Simulation summary

Within r2SCAN, non-crystalline Se0.68Si0.22S0.1 (remark: a learned potential made the glass) is found to have a static dielectric constant of 6.013.